Cd2SeTe in P3m1, Cl at the Se position (Cl(Se)), 1 in 9 by GGA-PBEsol -> substitution energy 0.33 eV